Calculated properties

crystal & method & remark & 0 K thermochemical limit for the reaction [eV] \\
\hline
the gas-phase dissociative ionization e⁻ + SiH3SiH → Si(SiH3)⁺ + H + 2 e⁻ & r2SCAN-D4//ωB97X-D3(BJ) & not checked against measurements & 10.95 \\
gas-phase electron-impact dissociative ionization e + CoCl$_2$Br → CoCl$_2$⁺ + Br + 2e & r2SCAN-D4//ωB97X-D3(BJ) & not checked against measurements & 11.99 \\
gas-phase dissociative electron attachment e⁻ + Mo(NtBu)2F2 → Mo(NtBu)2F + F⁻ & B2GP-PLYP-D3(BJ)//ωB97X-D3(BJ) & not checked against measurements & 2.34 \\
H⁻ + InHI⁺ ion-pair channel of gas-phase InH$_2$I under electron impact & r2SCAN-D4//ωB97X-D3(BJ) & not checked against measurements & 9.23 \\